Calculated properties

crystal  symmetry  system  method  remark  result
the gas-phase dissociative electron attachment e⁻ + MgH(OiPr) → MgH + OiPr⁻  -  -  PBE0-D3(BJ)//ωB97X-D3(BJ)  not checked against measurements  thermochemical threshold energy at 0 K 2.30 eV
beryllium–carbon neutral-atom pair in isolation  -  lowest-energy state found, with respect to the isolated atoms  scalar-relativistic CCSD(T)  not checked against measurements  interaction energy (1.2 Å apart) 1.773 eV; interaction energy (1.3 Å apart) -0.049 eV; interaction energy (1.4 Å apart) -1.100 eV
gaseous InMe2(GeH3)  -  name: (germyl)dimethylindium  ωB97M-V//ωB97X-D3(BJ)  -  change in the cation's energy on relaxing from the neutral's geometry -0.93 eV; change in the anion's energy on relaxing from the neutral's geometry -0.59 eV
Zn segregated to the Σ3 (111)[11̄0] symmetric tilt GB in body-centred cubic Mo  -  Mo-site substitution, solute areal density 2.91 nm⁻²  PBEsol + Landauer transport  the same calculation in r2SCAN missed its lab check on pure metals' clean boundaries; may not be converged  specific resistance added to the clean boundary's 0.054 fΩ m²; specific resistance 0.827 fΩ m²; mean electron reflection probability 50.9 %; Landauer conductance per area 0.6153 ×10¹⁵ S/m²
wurtzite AlN with 33.3% Lu on the cation sublattice  -  (0001) film, -2% biaxial strain, one Al₃₂Lu₁₆N₄₈ SQS  r2SCAN+rVV10  this method missed its lab check  electromechanical coupling kt² 8.7 %
amorphous Al₂O₃ with 7.2×10¹⁴ OH/cm²  -  reaction O-H* + MoO2Cl2 → O-MoO2Cl* + HCl at a full inhibitor layer of chlorotrimethylsilane (bound by SiMe3Cl + H* → SiC3H9* + HCl; 2.7 per nm²), less one molecule per cell,, 1.11 nm² supercell  r2SCAN+rVV10  one patch of a glass that a learned potential made; the slab has a lower form  reacting H-Cl distance at the transition state 1.44 Å; reacting Mo-O distance at the transition state 1.93 Å; reacting O-H distance at the transition state 1.38 Å; reacting Mo-Cl distance at the transition state 2.85 Å
bond cleavage in gaseous SbO₂F⁻ yielding SbO₂⁻ and a neutral F atom  -  -  ωB97M-V//ωB97X-D3(BJ)  not checked against measurements  dissociation energy at 0 K 3.59 eV
Si dangling bond with two N and one O back bonds near the Si(001)/Si₄O₅N₂ interface  -  1.9 Å into the amorphous Si4O5N2 from interface 1, total charge 0, reaction: Si-H + H′2 → Si-H′ + HH′  HISS  one path at one site in one model; not checked against measurements  forward barrier 2.92 eV; reverse barrier 2.94 eV; reaction energy (final less initial state) -0.02 eV
a free-standing (101) film of 6 cation layers cut from rutile (P42/mnm) TiO2  -  2×1 cell, with 2 × (O replaced by 2 F) on each face per 50 Å² cell  one-shot HSE06 on r2SCAN+rVV10 orbitals and geometries  not checked against measurements; one-shot gaps come out too wide in this compound; the k-mesh can miss a band edge  electron affinity (mean of both faces) 4.93 eV; theoretical band gap (counting any surface states) 4.03 eV
CaPtP  Pmc2₁  r²SCAN geometry, a < c < b setting  DFT-PBEsol  it has a gap, or nearly one, in some functional, so may be no metal  product ρλ of resistivity and mean free path (constant mean free path, along a) 110 ×10⁻¹⁶ Ω m²; product ρλ of resistivity and mean free path (constant mean free path, along b) 131 ×10⁻¹⁶ Ω m²; product ρλ of resistivity and mean free path (constant mean free path, along c) 227 ×10⁻¹⁶ Ω m²; product ρλ of resistivity and mean free path (constant mean free path, from the conductivity's mean over directions) 142 ×10⁻¹⁶ Ω m²
HgIn  R3̄m  -  r2SCAN + Boltzmann transport with electron-phonon scattering  this method missed its lab check  phonon-limited resistivity at 295 K (along a) 17.0 μΩ cm; phonon-limited resistivity at 295 K (along c) 13.9 μΩ cm; phonon-limited resistivity at 295 K (from the conductivity's mean over directions) 15.8 μΩ cm; electron mean free path at 295 K, as ρλ over the phonon-limited resistivity 5.28 nm
Al₃Zr  Pm3̄m  N at an interstitial site (Nᵢ)  r2SCAN + defect scattering theory  not checked against measurements  residual resistivity in the dilute limit 9.70 μΩ cm per at.%
4H-SiC:P (P63mc, [P] = 3.0×10²¹ cm⁻³, 6.25% of Si sites)  -  charge-neutral periodic doping, quasicubic site bonded to 4 carbon atoms, cell fixed to the undoped r2SCAN lattice, dopant site symmetry 3m, no spin-orbit interaction  LAK on r2SCAN geometries  the same calculation in HSE06 missed its lab check; another form is close in energy, and other methods may prefer it  optical effective mass (undoped host with as many electrons in rigid bands) 0.522 m_e; unscreened plasma energy (undoped host with as many electrons in rigid bands) 2.83 eV
the gas-phase dissociation PtHMe3 → PtHMe2 + CH3  -  -  ωB97M-V//ωB97X-D3(BJ)  not checked against measurements  bond dissociation energy at 0 K 1.78 eV
fourth transition state in the aqueous cleavage of the Si-O bond of Si(OH)2-O in the ring Si(OH)2O(SiH2O)4 (a cluster model of SiO2) by water  -  3 further explicit waters, in pure water, associative path; at this point: Si-O breaks  ωB97M-V/SMD//B3LYP-D4  -  Si-O Wiberg bond order (bond to the leaving group) 0.23; intrinsic atomic orbital charge on the central Si 1.90 e; intrinsic atomic orbital charge on the leaving O -0.86 e
4H-SiC  -  C self-interstitial (Cᵢ), 4H polytype, -2 charge state, C1 symmetry  RPBE at r2SCAN's lattice  -  bond length C-C (at the defect) 1.472 Å
F interstitial solute at the Sigma 3 (112) symmetric tilt grain boundary with [11̄0] tilt axis in CsCl-type RuAl  -  solute coverage of one atom per 0.87 nm²  RPBE  not checked against measurements  Rice-Wang change in the work of separation per solute atom (negative if embrittling) (solute at its most stable site on either fracture surface) -3.89 eV
Ge(100)-(2×1), with one H on each dimer atom  -  reaction Ge-H* + InMe3 → Ge-InMe2* + CH4 (ligand exchange on a hydrogen-ended surface), 1.28 nm² cell  ωB97M-V//r2SCAN+rVV10  not checked against measurements  adsorption energy before reaction (negative if bound) -0.60 eV; reaction energy (from the separated reactants to the separated products) -1.41 eV; reaction energy (from the separated reactants to the adsorbed products, before desorption) -1.57 eV; desorption energy of the gaseous product 0.16 eV
(100) ScF₃ at the fivefold site  -  reaction Sc(PMe3)* + 3 F* → Sc vacancy + ScF3(PMe3)(g) at a top Sc atom (originally bonded to 5 F), 1.62 nm² surface cell  ωB97M-V//r2SCAN+rVV10  not checked against measurements; the vacancy's form may be peculiar to r2SCAN+rVV10  desorption energy of the etch product 5.83 eV
gas-phase reaction SiH2(NHtBu)2 → Si(NHtBu)2 + H2  -  -  ωB97M-V//PBE0-D3(BJ)  this method missed its lab check  activation enthalpy at 298 K (one step) 292.6 kJ/mol; Gibbs energy of activation at 298 K and 1 bar (one step) 293 kJ/mol; Gibbs energy of activation at 500 K and 1 bar (one step) 293 kJ/mol; Gibbs energy of activation at 700 K and 1 bar (one step) 293 kJ/mol
supported Co_4 cluster on bare c-TaN(100) with a distorted substrate  -  lowest-energy structure lying parallel to the surface  DFT-PBEsol  a soft, vacancy-free slab, unlike the real crystal; the flat form isn't level  shortest Co-Co distance within the cluster 2.22 Å; shortest distance to a surface N atom 1.80 Å; net Bader charge on the cluster -0.46 e; net Hirshfeld spin moment on the cluster 3.6 μB; adhesion energy against the free cluster frozen in this shape (positive if bound) 8.86 eV
beta-Ga₂O₃  -  substitutional Al on the Ga site (Al_Ga), tetrahedral Ga site, neutral, 1e20 defects/cm³, axes b < c < a  PBEsol (partly with r2SCAN force constants) + T-matrix and Boltzmann transport  the same calculation in r2SCAN missed its lab check  lattice thermal conductivity at 300 K (along a) 12.3 W/(m K); lattice thermal conductivity at 300 K (along b) 20.3 W/(m K); lattice thermal conductivity at 300 K (perpendicular to a and b) 16.1 W/(m K)
ordered Hf₀.₅Zr₀.₅O₂  Cmmm  N at an interstitial site (Nᵢ), under the most favourable growth conditions for the dopant, Δμ_N = -1.03 eV relative to the elemental phase  r2SCAN with HSE06 band edges  a lower state may be missing; not checked against measurements  formation energy with Fermi level at valence band top (charge +3) 0.85 eV; formation energy with Fermi level at valence band top (charge +2) 2.17 eV; formation energy with Fermi level at valence band top (charge +1) 3.75 eV; formation energy with Fermi level at valence band top (charge 0) 5.58 eV; formation energy with Fermi level at valence band top (charge -1) 7.58 eV; formation energy with Fermi level at valence band top (charge -2) 11.42 eV
transition state in the aqueous cleavage of the Ge-H bond of Ge(SiH3)3-H (a cluster model of SiGe) by OH⁻  -  3 further explicit waters, etchant at 1 mol/L, direct path with no adduct; at this point: 2 Ge-O bonds form, Ge-H breaks and H transfer  ωB97M-V/SMD//B3LYP-D4  -  Ge-H Wiberg bond order (bond to the leaving group) 0.16; intrinsic atomic orbital charge on the central Ge 0.27 e; intrinsic atomic orbital charge on the leaving H -0.32 e
the aqueous conversion of [Ce(C5H7O2)(OH)(H2O)5]⁺ (dodecahedral, doublet, ligand bound by 2 carbonyl O) to [Ce(C5H7O2)(OH)(H2O)4]⁺ (pentagonal bipyramidal, doublet, ligand bound by 2 carbonyl O)  -  balanced by liquid water; ligand, in any protonation state: acetylacetonate  ωB97M-V/SMD//B3LYP-D4 with no outer waters  not checked against measurements  standard Gibbs energy change at 25 °C -2.3 kJ/mol
a-InGaZnO (In:Ga:Zn = 1:3:2)  -  In atom (with a share of the trapped electrons; neighbours O at 2.23, 2.37, 2.50 and 2.50 Å; nearest metal Zn at 2.98 Å; 2.7 Å from the defect) at interstitial H (charge -1; as a hydroxyl; nearest metals Zn at 2.5 Å, In at 2.7 Å, Ga at 2.8 Å, In at 2.8 Å and In at 3.0 Å)  LAK ΔSCF on r2SCAN geometries  not checked against measurements; a learned potential made the glass; metals trap two of the electrons, and in HSE06 such forms are almost never as stable as charge +1; includes a lasting rearrangement of the glass; without the cell's charged background, about 0.2 eV higher per unit of positive charge  core-level In 3d binding-energy shift (relative to its element's mean in the defect-free film) -0.23 eV
clean (0001) facet of Ru  -  reaction [C5H6O2]H* + HfCp(NMe2)3 → [C5H6O2]Hf(C5H5)(NMe2)2* + HNMe2 (HfCp(NMe2)3 = (cyclopentadienyl)tris(dimethylamido)hafnium) at a full inhibitor layer of acetylacetone (enol) (bound by Hacac → C5H7O2* + ½ H2; 2.5 per nm²), less one molecule per cell,, surface cell area 1.57 nm², p = 10 Pa  transition-state theory on r2SCAN+rVV10  not checked against measurements; with estimated vibrations  log10 of the net rate per site in s⁻¹, ignoring competing reactions (150 °C) 4.1; log10 of the net rate per site in s⁻¹, ignoring competing reactions (250 °C) 2.9; log10 of the net rate per site in s⁻¹, ignoring competing reactions (350 °C) 1.4
gaseous Mo(EtCp)(CO)(NO)  -  name: carbonyl(ethylcyclopentadienyl)(nitrosyl)molybdenum  r2SCAN-D4//ωB97X-D3(BJ)  not checked against measurements  vertical electron affinity 1.20 eV; adiabatic electron affinity 1.50 eV; anion vertical detachment energy 2.01 eV
RuCp2 adsorbed on Si(111), with one H on each top Si atom  -  adsorbed without dissociation, 0.87/nm²  r2SCAN+rVV10  not checked against measurements  adsorption energy (negative if bound) -0.39 eV
CH₃CCH* on Si-terminated Mo₅Si₃(110)  -  -  rev-vdW-DF2  this method missed its lab check  adsorption energy (negative if bound) -2.66 eV; formation energy (against CH4(g) and H2(g)) 2.18 eV
wurtzite Al₀.₇₅Sc₀.₂₅N with 16.7% Y on the cation sublattice  -  (0001) thin film under +1% biaxial strain, one quasirandom Al₂₈Sc₁₂Y₈N₄₈ supercell, monodomain state  r2SCAN+rVV10  -  clamped-ion piezoelectric constant e33 -0.43 C/m²; internal-strain part of the piezoelectric constant e33 3.24 C/m²; clamped-ion elastic constant C33 330 GPa
Al(100) surface carrying 9.4 adsorbed oxygen atoms per nm², with no termination before adsorption  -  removal of one surface atom as Al(g), 1.27 nm² surface cell  r2SCAN+rVV10  not checked against measurements; a rebuilt layer, which a real surface needn't reach; an upper bound  removal energy (at the easiest site found, with any ligands taken from the surface) 4.92 eV